First-principles data

crystal  space group  system  theory  remark  result
BaTi2As2O  P4/mmm, No. 123  neutral As self-interstitial (As(i)), 24-atom cell  PBE  -  electronic density of states near the Fermi level (within about 0.4 eV) 0.482 states/eV per atom
TaMoS3Se  P3m1  neutral Mo-on-Se antisite, 24-atom cell  vdW-DF-C09  -  electronic density of states near the Fermi level (within about 0.4 eV) 0.452 states/eV per atom
NaAlSi  P4/nmm, No. 129  neutral Na vacancy (V(Na)), 24-atom cell  BLYP  -  electronic density of states near the Fermi level (within about 0.4 eV) 0.234 states/eV per atom
HfZr2Ti2N5  C2/m, No. 12  Ta on the Zr site (Ta(Zr)), 16.7% Ta  PBEsol  -  electronic density of states near the Fermi level (within about 0.4 eV) 0.379 states/eV per atom
CsOs2O6  I4_1/amd, No. 141  neutral O vacancy (V(O)), 36-atom cell  PBEsol  -  electronic density of states near the Fermi level (within about 0.4 eV) 0.547 states/eV per atom
TaW  Cmmm, No. 65  Mo on the W site (Mo(W)), 6.25% Mo  r²SCAN  -  electronic density of states near the Fermi level (within about 0.4 eV) 0.688 states/eV per atom
Co2Al5  P6_3/mmc, No. 194  Si on the Al site (Si(Al)) (next to 10 Al and 3 Co), 1 in 20  LDA  doubtful: the average over energy may be far from the value at the Fermi level itself, and can even change the other way  electronic density of states near the Fermi level (within about 0.4 eV) 0.285 states/eV per atom
LaS  Immm, No. 71  -  WC  -  electronic density of states near the Fermi level (within about 0.4 eV) 0.529 states/eV per atom
Be2GaTi3  P-3m1, No. 164  neutral Be-on-Ti antisite (Be(Ti)) (next to 6 Be, 2 Ga and 6 Ti), 36-atom cell  PBEsol  -  electronic density of states near the Fermi level (within about 0.4 eV) 0.628 states/eV per atom
SrCaCd2  Fm-3m  -  r²SCAN  -  electronic density of states near the Fermi level (within about 0.4 eV) 0.668 states/eV per atom; ΔE_mix vs. Pm-3m SrCd and Pm-3m CaCd 9.218 meV atom⁻¹
Ca2Au2Pb  P4/mbm, No. 127  Bi on the Pb site (Bi(Pb)), 1 in 6  PBEsol  -  electronic density of states near the Fermi level (within about 0.4 eV) 0.440 states/eV per atom
HfTa4NbC6  P2/m, No. 10  -  PBEsol  -  electronic density of states near the Fermi level (within about 0.4 eV) 0.302 states/eV per atom
TaNb3S8  P-3m1, No. 164  -  rVV10  -  electronic density of states near the Fermi level (within about 0.4 eV) 0.544 states/eV per atom; G_H 29.62 GPa; modulus of elasticity (Hill average) 73.29 GPa; single-crystal elastic constant C11 147.3 GPa; single-crystal elastic constant C12 33.44 GPa; single-crystal elastic constant C13 14.83 GPa
SnGeSi  C2, No. 5  -  PBEsol  -  electronic density of states near the Fermi level (within about 0.4 eV) 0.122 states/eV per atom
Ag6InSn  P4/mmm, No. 123  Cd on the In site (Cd(In)), 1 in 4  r²SCAN  -  electronic density of states near the Fermi level (within about 0.4 eV) 0.289 states/eV per atom
BeGePAs  R3m, No. 160  neutral As vacancy (V(As)), 28-atom cell  LDA  -  electronic density of states near the Fermi level (within about 0.4 eV) 0.134 states/eV per atom
CaF2-type CoSi2  -  Ni on the Co site (Ni(Co)), 1 in 8  PBE  -  electronic density of states near the Fermi level (within about 0.4 eV) 0.297 states/eV per atom
ThSc3As4  Pm-3m, No. 221  neutral As vacancy (V(As)) (next to 4 Sc and 2 Th), 32-atom cell  PBEsol  -  electronic density of states near the Fermi level (within about 0.4 eV) 0.379 states/eV per atom
beta-Sn  I41/amd  Al substituting for Sn, 6.25% Al  r2SCAN+rVV10  -  electronic density of states near the Fermi level (within about 0.4 eV) 0.458 states/eV per atom
RuAl2  P4/mmm, No. 123  neutral Ru vacancy (V(Ru)), 24-atom cell  PBEsol  -  electronic density of states near the Fermi level (within about 0.4 eV) 0.376 states/eV per atom
ZrMoSe4  P-6m2, No. 187  neutral O in an interstitial position (O(i)), 24-atom cell  GFN1-xTB (tight binding)  doubtful: it relaxed to a cell whose proportions differ from the given one's by over 8%  electronic density of states near the Fermi level (within about 0.4 eV) 0.294 states/eV per atom
NbSTe  -  ultrathin sheet  PBEsol  doubtful: the average over energy may be far from the value at the Fermi level itself, and can even change the other way  electronic density of states near the Fermi level (within about 0.4 eV) 0.766 states/eV per atom
CSi3  P3m1, No. 156  neutral Si vacancy (V(Si)) (next to 3 C), 36-atom cell  LDA  -  electronic density of states near the Fermi level (within about 0.4 eV) 0.163 states/eV per atom
ZrSb  P2_13, No. 198  (0 0 1) face, 11.2 Å film  r²SCAN  -  electronic density of states near the Fermi level (within about 0.4 eV) 0.515 states/eV per atom